When BaSrBiAt (#160) is calculated with r2SCAN+rVV10, the calculated direct gap Eg^dir is 1.26 eV, the calculated energy gap including spin-orbit interaction is 0.75 eV and the calculated smallest same-k valence-to-conduction gap with SOC is 0.78 eV.
When LiB5O7(OH)2 (#14) is calculated with r2SCAN, the calculated direct gap Eg^dir is 6.79 eV.
We ran HSE06 on Gd(TeO3)F (#11) and found that its calculated direct gap Eg^dir is 4.57 eV and its calculated energy gap including spin-orbit interaction is 4.46 eV.
When K2CoAgH6 (#164) is calculated with r2SCAN, the calculated direct gap Eg^dir is 2.35 eV.
When KLiPtCl6 (#149) is calculated with HSE06, the calculated direct gap Eg^dir is 3.48 eV, the calculated energy gap including spin-orbit interaction is 3.35 eV and the calculated smallest same-k valence-to-conduction gap with SOC is 3.37 eV.
We ran r2SCAN+rVV10 on Mg3SnCl8 (R-3m) and found that its calculated direct gap Eg^dir is 3.88 eV and its calculated energy gap including spin-orbit interaction is 3.31 eV.
We ran HSE06 on cubic germanium telluride and found that its calculated direct gap Eg^dir is 0.42 eV, its calculated energy gap including spin-orbit interaction is 0.28 eV and its calculated smallest same-k valence-to-conduction gap with SOC is 0.28 eV. Experimentally, GeTe (R3m) has an optical gap of 0.8 eV (crystalline, approximate absorption edge, probably Burstein-shifted above the true gap).
When Ba2HfZrS6 (#225) is calculated with HSE06, the calculated direct gap Eg^dir is 1.31 eV, the calculated energy gap including spin-orbit interaction is 1.26 eV and the calculated smallest same-k valence-to-conduction gap with SOC is 1.26 eV.
We ran HSE06 on aluminum telluride (#9) and found that its calculated direct gap Eg^dir is 2.25 eV, its calculated energy gap including spin-orbit interaction is 1.99 eV and its calculated smallest same-k valence-to-conduction gap with SOC is 2.22 eV. Measurements on Al2Te3 (hexagonal, P63mc) find a band gap of 2.3 eV. Measurements on Al2Te3 (phase not stated) find a band gap of 2.5 eV.
We ran HSE06 on C6H9Cl3O3 (#4) and found that its calculated direct gap Eg^dir is 6.28 eV and its calculated energy gap including spin-orbit interaction is 6.23 eV.
When beta-lithium metatitanate (#15) is calculated with GW (G0W0@r2SCAN), the calculated direct gap Eg^dir is 5.53 eV, the VBM quasiparticle weight Z is 0.75 and the renormalisation factor Z at the conduction-band minimum is 0.75.
When In3AlF6 (#71) is calculated with HSE06, the calculated direct gap Eg^dir is 3.95 eV and the calculated energy gap including spin-orbit interaction is 3.51 eV.
We ran r2SCAN+rVV10 on VHSeS (#160) and found that its calculated direct gap Eg^dir is 1.80 eV.
When LiTiBr4 (#10) is calculated with HSE06, the calculated direct gap Eg^dir is 2.80 eV.
We ran GW (G0W0@r2SCAN) on CaMn(SO4)2 (#12) and found that its calculated direct gap Eg^dir is 7.59 eV, its calculated energy gap including spin-orbit interaction is 7.44 eV, its VBM quasiparticle weight Z is 0.79 and its renormalisation factor Z at the conduction-band minimum is 0.86.
We ran r2SCAN on NaAgZrSe3 (P21/m) and found that its calculated direct gap Eg^dir is 0.76 eV.